{"compound": "In2GaAl5N8", "space_group": "P3m1", "system": "neutral Al vacancy (site 5 of 5), 48-atom cell", "method": "PBE", "remark": "doubtful: the moment doesn't fit the electron count, so bands are partly filled on this k-mesh", "total spin moment per cell [Bohr magnetons]": 2.794, "largest local magnetic moment (spin contribution) [Bohr magnetons]": 0.443}
{"compound": "ordered ThSi0.5Ge0.5O4", "space_group": "I-4m2", "system": "neutral V_Si, cell size N_atoms = 48", "method": "PBEsol", "total spin moment per cell [Bohr magnetons]": 4, "largest local magnetic moment (spin contribution) [Bohr magnetons]": 0.779}
{"compound": "monoclinic CsHSO4", "system": "F_O (site 3 of 4), 1 out of 16", "method": "mBJ", "total spin moment per cell [Bohr magnetons]": 1, "largest local magnetic moment (spin contribution) [Bohr magnetons]": 0.326}
{"compound": "WS3", "space_group": "P4/ncc", "system": "neutral S_W, cell size N_atoms = 32", "method": "r2SCAN", "remark": "doubtful", "total spin moment per cell [Bohr magnetons]": 0.222, "largest local magnetic moment (spin contribution) [Bohr magnetons]": 0.103}
{"compound": "CaZrTa2O8", "space_group": "C2", "system": "Mo_Ta (site 2 of 2), 1 out of 4", "method": "PBEsol", "total spin moment per cell [Bohr magnetons]": 1, "largest local magnetic moment (spin contribution) [Bohr magnetons]": 0.751}
{"compound": "Mg4AsCl5", "space_group": "P31m", "system": "Te_Cl (site 2 of 2), 1 out of 15", "method": "PBE+D3(BJ)", "total spin moment per cell [Bohr magnetons]": 1, "largest local magnetic moment (spin contribution) [Bohr magnetons]": 0.397}
{"compound": "Li2HgI4", "space_group": "P-42m", "system": "neutral Hg vacancy, 28-atom cell", "method": "LDA", "total spin moment per cell [Bohr magnetons]": 2, "largest local magnetic moment (spin contribution) [Bohr magnetons]": 0.461}
{"compound": "loellingite FeAs2", "system": "Ir_Fe, 1 out of 8", "method": "LDA", "remark": "doubtful: the moment doesn't fit the electron count, so bands are partly filled on this k-mesh", "total spin moment per cell [Bohr magnetons]": 0.810, "largest local magnetic moment (spin contribution) [Bohr magnetons]": 0.327}
{"compound": "Al6PAs5", "space_group": "P3m1", "system": "neutral V_As (site 4 of 5), cell size N_atoms = 48", "method": "PBEsol", "remark": "doubtful: the moment doesn't fit the electron count, so bands are partly filled on this k-mesh", "total spin moment per cell [Bohr magnetons]": 0.778, "largest local magnetic moment (spin contribution) [Bohr magnetons]": 0.043}
{"compound": "tsumoite (BiTe)", "system": "neutral V_Bi (site 3 of 3), cell size N_atoms = 36", "method": "PBE+D3", "remark": "doubtful", "total spin moment per cell [Bohr magnetons]": 0.923}
{"compound": "alpha-BeBr2", "system": "neutral F_i, cell size N_atoms = 30", "method": "r²SCAN+D3(BJ)", "total spin moment per cell [Bohr magnetons]": 1, "largest local magnetic moment (spin contribution) [Bohr magnetons]": 0.139}
{"compound": "ferroelectric LiTaO3", "space_group": "R3c", "system": "Hf substituting for Ta, 25% Hf", "method": "LAK", "total spin moment per cell [Bohr magnetons]": 1, "largest local magnetic moment (spin contribution) [Bohr magnetons]": 0.272}
{"compound": "In6PAs5", "space_group": "P3m1", "system": "neutral As vacancy (site 2 of 5), 36-atom cell", "method": "PBEsol", "remark": "doubtful: the moment doesn't fit the electron count, so bands are partly filled on this k-mesh", "total spin moment per cell [Bohr magnetons]": 0.625, "largest local magnetic moment (spin contribution) [Bohr magnetons]": 0.035}
{"compound": "ZnGaAlO4", "space_group": "Imma", "system": "In_Zn, 1 out of 4", "method": "LDA", "remark": "doubtful", "total spin moment per cell [Bohr magnetons]": 0.003, "largest local magnetic moment (spin contribution) [Bohr magnetons]": 0.000}
{"compound": "Ge3Si3N8", "space_group": "P31c", "system": "Al substituting for Ge, 1 in 6", "method": "PBEsol", "remark": "doubtful", "total spin moment per cell [Bohr magnetons]": 0.499, "largest local magnetic moment (spin contribution) [Bohr magnetons]": 0.140}
{"compound": "rutile GeO2", "space_group": "P42/mnm", "system": "neutral Ge vacancy, 24-atom cell", "method": "LDA", "remark": "doubtful: the moment doesn't fit the electron count, so bands are partly filled on this k-mesh", "total spin moment per cell [Bohr magnetons]": 3.657, "largest local magnetic moment (spin contribution) [Bohr magnetons]": 0.356}